First-principles data

formula; space group; case; theory; remark; result
Ag1 Ir3; Cmmm; -; DFT (PBEsol); -; "density of states N(E) averaged over approximately EF ± 0.2 eV 1.555 states/eV per atom; avg. Fermi velocity vF 3.185 10⁵ m/s"
Ag1 Ni2 Sn1; F-43m; -; SCAN; -; "density of states N(E) averaged over approximately EF ± 0.2 eV 0.568 states/eV per atom; avg. Fermi velocity vF 6.216 10⁵ m/s"
MoPF; P-6m2; -; SCAN; doubtful; density of states N(E) averaged over approximately EF ± 0.2 eV 0.843 states/eV per atom
Al2 Zn1; P-3m1; -3% biaxial strain in the (0001) plane; r2SCAN meta-GGA; -; "density of states N(E) averaged over approximately EF ± 0.2 eV 0.334 states/eV per atom; avg. Fermi velocity vF 12.89 10⁵ m/s; strain-induced change in total energy 20.90 meV atom⁻¹; average in-plane stress (σxx + σyy)/2 (tensile > 0) -6.555 GPa"
O4 Ru1 Ta1; Cmmm; at 5 GPa; DFT (PBE); -; "density of states N(E) averaged over approximately EF ± 0.2 eV 0.636 states/eV per atom; spin polarization near the Fermi level -40.23 %; highest spin magnetic moment among all atomic sites 0.481 μB"
Hf1 Se2 Te2 Ti1; -; two-dimensional structure, +2.4% uniaxial strain in its plane, at right angles to a shortest lattice vector; DFT (PBEsol); -; density of states N(E) averaged over approximately EF ± 0.2 eV 0.271 states/eV per atom
WB4; Immm; -; DFT (PBEsol); -; "density of states N(E) averaged over approximately EF ± 0.2 eV 0.083 states/eV per atom; arithmetic mean of the Voigt and Reuss shear moduli 259.8 GPa; Young's modulus E in the Hill approximation 605.8 GPa"
WGeSi; Cm; +3% uniaxial strain along [010], other dimensions held; DFT-LDA; doubtful; density of states N(E) averaged over approximately EF ± 0.2 eV 0.154 states/eV per atom
cubic ReO3; Pm-3m; -1% uniaxial strain along [001]; r2SCAN meta-GGA; doubtful; density of states N(E) averaged over approximately EF ± 0.2 eV 0.215 states/eV per atom
Br2 Mo1 P2 W1; P-6m2; at 1 GPa; rev-vdW-DF2; -; density of states N(E) averaged over approximately EF ± 0.2 eV 0.958 states/eV per atom
S3 Se1 Ta1 W1; P3m1; -; PBE+D3(BJ); -; density of states N(E) averaged over approximately EF ± 0.2 eV 0.425 states/eV per atom
ordered ZrS1.5Te0.5; P3m1; -1.5% biaxial strain in the (0001) plane; PBE+rVV10L; -; density of states N(E) averaged over approximately EF ± 0.2 eV 0.535 states/eV per atom
MoOS; P4/nmm; -; DFT (PBEsol); -; density of states N(E) averaged over approximately EF ± 0.2 eV 0.546 states/eV per atom
alpha′-Ag3In; -; at 10 GPa; DFT (PBEsol); doubtful; density of states N(E) averaged over approximately EF ± 0.2 eV 0.269 states/eV per atom
Cr1 N2 W1; Pmm2; +1% uniaxial strain along [010]; PW91; -; "density of states N(E) averaged over approximately EF ± 0.2 eV 0.632 states/eV per atom; avg. Fermi velocity vF 3.351 10⁵ m/s"
NbW2CN2; P-6m2; +2.4% uniaxial strain along [0001]; DFT-LDA; -; "density of states N(E) averaged over approximately EF ± 0.2 eV 0.305 states/eV per atom; strain-induced change in total energy 13.42 meV atom⁻¹; uniaxial stress σ (positive in tension) 17.69 GPa"